Calculated properties

Within LAK on r2SCAN geometries, an O atom (neighbours Ga at 1.88 Å (which has 4 O), Zn at 2.11 Å (5 O), In at 2.19 Å (5 O), In at 2.19 Å (4 O); 4.16 Å from the defect) at an O vacancy holding one H (charge 0; as H on metal; the missing O was bonded to 2 In and 1 Zn; nearest metals In at 2.0 Å, Zn at 2.1 Å, In at 2.6 Å, Ga at 3.2 Å and Ga at 3.3 Å) in a-InGaZnO4 (cooling rate 270 K/ps) (remark: a learned potential made the glass; it may ionize in a larger cell; this form is never the stable one in HSE06) is found to have a site-projected s spin magnetisation (PAW sphere) of 0.009 electrons and a p-projected spin density integrated over the atomic PAW sphere of 0.050 electrons.
An O atom (bonded to 3 Ga; 2.84 Å from the defect) at an O vacancy holding two H (charge +2; as one H on metal and a hydroxyl; the missing O was bonded to 1 In, 1 Ga and 2 Zn; nearest metals Zn at 1.9 Å, Zn at 2.0 Å, Ga at 2.2 Å, In at 2.4 Å and Ga at 3.5 Å) in amorphous 1:4:1 indium-gallium-zinc oxide was studied in r²SCAN (remark: such values missed their lab check; a learned potential made the glass; the structure isn't a minimum in HSE06), where its C_Q (e²qQ/h) of ¹⁷O equals 5.21 MHz and its quadrupolar asymmetry equals 0.12.
Within r2SCAN with half a core hole, an O atom (neighbours Ga at 1.82 Å (which has 4 O), Ga at 1.84 Å (4 O), Zn at 2.09 Å (5 O)) in amorphous 2:3:1 indium-gallium-zinc oxide (defect-free, melt-quenched sample 5, broadened by 1 eV, energy scale aligned to the experimental peak of ZnO) (remark: such values missed their lab check; a learned potential made the glass) is found to have a photon energy of the 5th of 5 absorption maxima at the oxygen K edge of 545.5 eV.
Within LAK on r2SCAN geometries, an O atom (bonded to 1 In and 3 Zn at 1.95 to 2.28 Å) (the lower in coupling of 2 such) in amorphous In-Zn oxide (In:Zn = 1:3) (defect-free, quenched sample 5) (remark: such values missed their lab check; a learned potential made the glass) is found to have a C_Q (e²qQ/h) of ¹⁷O of 2.68 MHz.
Within GGA-PBEsol, the band of the rock of CH3 bonded to Si (mixed with the antisymmetric Si-C stretch of CH3 bonded to Si; the 3rd highest in wavenumber of 3 such; 2 modes per cell) at the reacting site after the step O-H* + SiMe3(NMe2) → O-SiMe3* + HNMe2 on Ge(100)-(2×1) surface made up of H–Ge–Ge–OH dimers with all OH groups on one side of the row (cell area 1.3 nm²) (remark: the product may have lower forms) is found to have an ω_harm (intensity-weighted mean) of 657 1/cm.
O interstitial near the polar-face interfaces of SiO2 on 4H-SiC, model 3 (0.1 Å into the 4H-SiC from interface 1, the Si face, (0001), of 4H-SiC against SiO2, bonded to 1 C + 1 Si at charge 0) was studied in TASK (remark: one site in one model; shallow levels aren't counted), where its lowest-energy charge state throughout the 4H-SiC gap equals 0.00 e.
Within rev-vdW-DF2//r2SCAN+rVV10, the reaction O-Ta(NMe2)4* + H2O + H2O → O-Ta(NMe2)3(OH)* + HNMe2 + H2O (co-reactant's ligand exchange; following O-H* + Ta(NMe2)5 → O-Ta(NMe2)4* + HNMe2; the grafted Ta is bonded to one O of the surface) on α-cristobalite SiO2(101) at a hydroxyl coverage of 4.9 nm⁻² (one OH per silanol Si) (1.63 nm² supercell) (remark: r2SCAN+rVV10 missed its lab check on barriers; a barrierless path may exist) is found to have a ΔE‡ relative to the adsorbed reactants of 0.27 eV, an E(TS) − E(separated reactants) of -0.89 eV, a transition-state energy relative to the adsorbed products of 0.73 eV and an overall barrier height including desorption, max(Ej − Ei) over all states i and later states j of 1.25 eV.
Lanthanum incorporated on the silicon sublattice in Mo3Si [No. 223] (chemical-potential range limited by precipitation of the pure elements or by vacancies forming spontaneously, without other compounds as competing phases) was studied in r²SCAN (remark: not checked against measurements), where its heat of solution of bulk lanthanum at the Mo-rich limit equals 5.33 eV and its heat of solution of bulk lanthanum at the Si-rich limit equals 6.66 eV.
Within ωB97M-V/SMD//B3LYP-D4, the aqueous cleavage of the Si-O bond of Si(CH3)(OH)2-OSiH3 (a cluster model of a low-k organosilicate) by HF2⁻ (1 further explicit water, etchant at 1 mol/L, associative path) (remark: this method missed its lab check; with so few waters the barrier may be far off) is found to have a ΔE‡_elec(gas) contribution to ΔG‡ (25 °C) of -83.5 kJ/mol, a ΔΔG‡_solv (continuum model, 25 °C) of 77.6 kJ/mol, a zero-point vibrational energy (ZPVE) contribution to the Gibbs energy of activation at 25 °C of 11.0 kJ/mol, a thermal enthalpy term in the activation free energy at 25 °C of -1.2 kJ/mol and a −TΔS contribution to ΔG‡ at 25 °C of 48.7 kJ/mol.
Within r2SCAN+rVV10 on r2SCAN geometries, an extra Sr atom in amorphous Si2N2O (charge 0, mean over cells' lowest sites) (remark: not checked against measurements; a learned potential made the glass; the guest binds to a flaw of the glass in some cells; the glass settled further in some cells) is found to have a formation energy in the Sr-rich limit (bulk Sr reference) of -2.26 eV and a solution energy (atomic Sr reference) of -4.24 eV.
An In atom (bonded to 5 O; 3.51 Å from the defect) at interstitial H (charge +1; as a hydroxyl; nearest metals Zn at 2.3 Å, Zn at 2.4 Å, Ga at 2.8 Å, Zn at 3.1 Å and Ga at 3.2 Å) in amorphous 1:1:2 indium-gallium-zinc oxide was studied in r²SCAN (remark: not checked against measurements; a learned potential made the glass; without the cell's charged background, about 0.2 eV higher per unit of positive charge; with the core hole its sign may differ), where its initial-state chemical shift of the In 1s binding energy from its mean in the defect-free film equals 0.62 eV and its initial-state In 1s core-level binding energy shift relative to the same atom in the defect-free structure equals -0.02 eV.
Within ωB97X-D3(BJ), the transition state of the gas-phase reaction MoH2Cp2 + Si(OCH3)(OSiH3)3 → MoH(OSi(OSiH3)3)Cp2 + CH4 (singlet path, step 2 of 2; second reactant: a molecular model of a methoxy group; surface modeled: silica) is found to have an absolute frequency of the imaginary mode of 174 1/cm, a molybdenum–carbon interatomic distance for the additional bond joining the reactants of 2.95 Å, a Mo-C Mayer bond order (extra bond between the reactants) of 0.23 and a Hirshfeld group charge Q of the atoms originating from the first reactant of 0.72 e.
Within r2SCAN+rVV10, one He atom in amorphous Ta3N5 (at one cell's lowest site, centred 2.53 Å from the nearest atom of the undisturbed glass, closest contact He to N 2.57 Å, at rest) (remark: a learned potential made the glass) is found to have a q_Bader(He) of -0.04 e, a largest shift in position of a host atom of 0.07 Å and an energy cost of deforming the glass of 0.01 eV.
Within optB88-vdW//rev-vdW-DF2, the reaction SiH3CH3* → SiH2CH3* + H* on Si-terminated MnP-type RhSi(011) (axes b < a < c) precovered with 10.1 F per nm² (1.58 nm² cell) (remark: the same calculation in rev-vdW-DF2 missed its lab check on clean surfaces' barriers; the layer has a lower arrangement that the search missed; the surface itself rearranges; counts from the reactant's rearranged layer; may include a further rebuilding of the surface; the barrier may be too low, as DFT didn't follow the whole path; any barrier to entering the layer is left out) is found to have a transition-state energy referenced to the vapour-phase reactant of -0.61 eV.
a ferroelectric o-phase (Pca21) ZrO2 (111) layer between two grounded Ru (0001) contacts (6 cation planes thick, hcp Ru strained to fit the film, abrupt single-domain model, polarization counted from cubic fluorite, with 1/2 H added for each outermost cation at its top interface, polarized toward the top interface) was studied in r2SCAN+rVV10 (remark: not checked against measurements; includes any change in the interface's reconstruction), where its energy of hydrogenating the interface from its stoichiometric state, referenced to H2 at 0 K, uncorrected equals -0.59 eV per H added.
a silicon vacancy near the interface between SiO2 and Si0.75Ge0.25(110) strained to the Si lattice (6.7 Å from interface 1 on the Si0.75Ge0.25 side, at a site with 2 Ge and 2 Si nearest neighbours) was studied in HSE (remark: one site in one model), where its net magnetic moment (spin only) in charge state -2 equals 0.00 μB and its shortest interatomic distance across the vacant site, Si-Ge, for charge state q = -2 equals 2.87 Å.
an O dangling bond (backed by one Si) with added H near the interface of SiO2 on Si(111) (model 2) (z = 0.7 Å into amorphous SiO2, with z = 0 at interface 2) was studied in r²SCAN (remark: one site in one model; a lower structure may be missing; the same calculation in HSE06 missed its lab check), where its binding energy of H relative to an interstitial H 1.5 Å into the amorphous SiO2, EF at the valence-band maximum of Si (positive = bound) equals 2.53 eV, its binding energy of H relative to an interstitial H 1.5 Å into the amorphous SiO2, EF at midgap of Si (positive = bound) equals 2.69 eV and its Eb (>0 bound) vs. interstitial H at 1.5 Å in a-SiO2, EF = E_CBM(Si) equals 2.69 eV.
Within r2SCAN ΔSCF on r2SCAN+rVV10 geometries, a surface Hf atom (bonded to 4 O and 2 F, and to N of the adsorbate; 1.0 Å below the adsorbate-free surface's top heavy atom) beside intact adsorbed pyridine on fluorinated monoclinic HfO2(001), with 7.6 bridging F per nm² (coverage 0.95 per nm²) (remark: its lab check passed, but had no case like this; one of several forms of this termination; the surface is metastable, as it has a lower form; less sure for a transition metal in a compound) is found to have an EB(Hf 4f7/2) − EB(substrate Hf 4f7/2) of 0.02 eV, an initial-state term of ΔEB(Hf 4f7/2) relative to the substrate line of -0.21 eV and a ΔBE_final(Hf 4f7/2) vs. substrate peak of 0.23 eV.
Within r2SCAN+rVV10, the etch step (*N)Si(OH)3 + H2O(g) → *NH + Si(OH)4(g) (H2O breaking the last Si-N back bond, with a neighbouring group of the surface as the proton's relay; once the site has reacted with 2 H2O) on amorphous Si3N4 substrate covered with NH2 at 4.3 per nm² and NH at 4.3 per nm² (reaction site: Si, initial bonds to O: 1.62, 1.64 and 1.64 Å, to N: 1.75 Å, bond broken: 1.75 Å, cell area: 1.16 nm²) (remark: its edge-sharing tetrahedra may be unusually reactive; one patch of a glass that a learned potential made; one site of one small amorphous model; the surface is metastable, as it has a lower form) is found to have an E_HOMO of the reacted slab (E_vac = 0, any gas product removed) of -4.65 eV, a position of the slab's lowest empty electronic level after the step and loss of any gaseous product (vacuum level set to zero) of -0.78 eV and a change in outward dipole moment per cell after the reaction step and removal of any gaseous product, relative to the surface before the step of 0.43 e Å.
the gas-phase dissociation MnCp(CO)(SMe2) → MnCp(CO) + Me2S was studied in PBE0-D3(BJ)//ωB97X-D3(BJ) (remark: not checked against measurements), where its BDE(0 K) equals 0.64 eV.
Within r2SCAN molecular dynamics, the recoil ejection of H from the surface of HCl-treated Si(111) (starting termination of one H per top Si, uptake of 1.7 HCl per nm²) (outermost H coordinated to 1 Si of the surface, kicked straight out along the normal, lateral cell area 1.15 nm², 0 K) (remark: this method missed its lab check on differences between elements' cohesive energies) is found to have a recoil energy at the ejection threshold of 4.02 eV and a ratio of threshold recoil energy to frozen-atom removal energy of 1.10.
An ordered monolayer of the thiol C6H5F9S (R-SH → RS* + H*, R = 1H,1H,2H,2H-perfluorohexyl, H* on a surface anion) on pristine anatase TiO2(101) was studied in BEEF-vdW on rev-vdW-DF2 geometries (remark: this kind of calculation missed its lab check; at one density or more, protons moved, so the layer isn't quite the equation's product), where its packing density with the lowest energy per molecule among 2.07, 2.58 and 3.45 equals 2.58 molecules/nm².
Substitutional lithium in diamond (C) (charge 0, spin 3/2, about C3v symmetry, nucleus: C with 4 C at 1.53 to 1.55 Å, 4.52 Å from the atom with the most spin, mean of 6 alike) was studied in HSE, where its smallest-magnitude principal value of the ¹³C hyperfine tensor equals 7.06 MHz, its principal ¹³C hyperfine coupling constant of intermediate magnitude equals 7.13 MHz, its largest-magnitude principal value of the ¹³C hyperfine tensor equals 12.3 MHz and its core spin-polarisation contribution to the ¹³C Fermi contact term equals -1.61 MHz.
Within HSE06 on r2SCAN geometries, an O atom (bonded to 1 Ga and 2 Zn; 2.50 Å from the defect) at interstitial H (charge +1; as a hydroxyl; nearest metals Ga at 2.4 Å, Zn at 2.6 Å, Ga at 3.2 Å, Zn at 3.4 Å and Zn at 3.6 Å) in amorphous Ga-Zn oxide (Ga:Zn = 1:1) (remark: such values missed their lab check; a learned potential made the glass; includes a lasting rearrangement of the glass) is found to have a C_Q (e²qQ/h) of ¹⁷O of 4.07 MHz.
the reaction SiHCl3* → SiCl3* + H* on Ru/Si-terminated CsCl-type RuSi(110) precovered with 6.2 CO per nm² (0.97 nm² cell) was studied in harmonic transition-state theory on optB88-vdW//rev-vdW-DF2 (remark: the same calculation in rev-vdW-DF2 missed its lab check on clean surfaces' barriers; DFT didn't follow the whole path; may be too fast, as any rise to the separated fragments isn't counted), where its log10 of the forward rate constant in s⁻¹ at 200 °C equals 8.0, its log10 of the forward rate constant in s⁻¹ at 300 °C equals 8.6, its log10 of the forward rate constant in s⁻¹ at 400 °C equals 9.1 and its log10 of the reactive sticking probability at 300 °C, assuming no blocking by the layer equals -2.1.
Within HSE, the complex formed by lanthanum incorporated on the aluminum sublattice and lanthanum incorporated on the aluminum sublattice in alpha-Al2O3 [No. 167] (charge -1, spin 1/2, about C1 symmetry, nucleus: La with 9 O at 2.17 to 3.02 Å, part of the defect, 3.29 Å from the atom with the most spin) is found to have a ∫(ρ↑ − ρ↓) dV over the atom's Voronoi cell of 0.258 electrons, a l = 0 projected spin population in the atom's PAW sphere of 0.006 electrons, a p-projected spin magnetization within the atom's PAW sphere of 0.018 electrons, a d-orbital spin population in the atom's PAW sphere of 0.151 electrons and a f-projected spin magnetization within the atom's PAW sphere of 0.038 electrons.
Bismuth incorporated on the selenium sublattice in ordered Mg0.125Zn0.875Se [No. 216] (ordered-alloy host, Wyckoff position 16e, coordinated by 4 Zn atoms (mean bond length 2.47 Å)) was studied in DD-RSH-CAM, where its nearest-neighbour Bi–Zn distance, charge state +3 equals 2.80 Å, its off-center distance of the Bi dopant, charge state +3 equals 1.12 Å, its nearest-neighbour Bi–Zn distance, charge state +2 equals 2.98 Å, its off-center distance of the Bi dopant, charge state +2 equals 0.02 Å, its nearest-neighbour Bi–Zn distance, charge state +1 equals 2.67 Å and its off-center distance of the Bi dopant, charge state +1 equals 0.08 Å.
A surface O atom (bonded to Zr, and to Si of the adsorbate; accepting an H bond from O; 0.3 Å below the adsorbate-free surface's top heavy atom) beside the adsorbed product of the step O-H* + SiH3(NiPr2) → O-SiH3* + HNiPr2 on ZrO2(-111) (monoclinic, hydroxylated, 2.3 terminal OH + 2.3 bridging OH + 2.3 H2O per nm²) (adsorbate coverage of 0.75 per nm²) was studied in r2SCAN on r2SCAN+rVV10 geometries (remark: the product may have lower forms), where its O Bader charge (ground state) equals -1.51 e and its final-state Bader charge of O, including the core-hole charge equals -0.88 e.
Within ωB97M-V//r2SCAN+rVV10, MoO2Cl2 on (2×2)-reconstructed GaAs(100) terminated in As–S bonded pairs (molecular adsorption, coverage 0.78 nm⁻²) (remark: not checked against measurements) is found to have an Ead (negative values indicate attraction to the surface) of -0.80 eV.
a regular O atom (as a self-trapping site) near the interface of amorphous HfO2 on amorphous SiO2 (4.6 Å deep in the a-HfO2 layer measured from interface 2, bonded to 2 Hf) was studied in HSE (remark: one site in one model), where its net magnetic moment (spin only) in charge state +1 equals 1 μB and its largest atomic Hirshfeld spin population, on O, charge state +1 equals 0.78 μB.
SiF2I2* → SiFI2* + F* on Co/Si-terminated CoSi2(110) was studied in RPBE//rev-vdW-DF2 (remark: not checked against measurements), where its energy change of the surface reaction, each species adsorbed on its own equals -0.58 eV.
Within harmonic transition-state theory on r2SCAN+rVV10//rev-vdW-DF2, the cleavage of CH3CH2I* into CH3CHI* and H* on the (111) face of iridium predosed with 2.5 Me-amd per square nanometre (1.61 nm² cell, Me-amd: N,N'-dimethylacetamidinate) (remark: the same calculation in rev-vdW-DF2 missed its lab check on clean surfaces' barriers; any barrier to entering the layer is left out) is found to have a log10 of the reactive sticking probability at 300 °C, assuming no blocking by the layer of -4.0.